First-principles data

We ran r²SCAN on diamond (C) and found that its G is 548 GPa and its Young's modulus is 1171 GPa. In experiments on it, the shear modulus is 535.7 GPa (diamond) and the Young's modulus is 1140 GPa (diamond). When BiGaO3 (Pmc2_1) is calculated with r²SCAN, the G is 57 GPa and the Young's modulus is 145 GPa. We ran r²SCAN on BiPt3O4 (Pm-3n) and found that its G is 18.7 GPa and its Young's modulus is 54.3 GPa. We ran r²SCAN on TaFeSi (Pnma) (no spin) and found that its G is 139 GPa and its Young's modulus is 352 GPa. When Mn3Ir4Ge (R-3m) is calculated with r²SCAN, the G is 115 GPa and the Young's modulus is 293 GPa. We ran r²SCAN on Mn2PdGa (I4/mmm) and found that its G is 30 GPa and its Young's modulus is 83 GPa. We ran r²SCAN on hexagonal Laves phase CeOs2 and found that its G is 26 GPa and its Young's modulus is 75 GPa. When SrPb3Fe4O4(BO3)4 (Pm) is calculated with r2SCAN+U+rVV10, the G is 50 GPa and the Young's modulus is 129 GPa.